Simulation summary

## BaAuAs [I41md]
r²SCAN results
ρ_calc: 8.25 g cm⁻³
energy relative to the most stable decomposition products: 43 meV/atom
cohesive energy: 3.82 eV per atom
electronic density of states at the Fermi level N(EF): 0.03 per eV per atom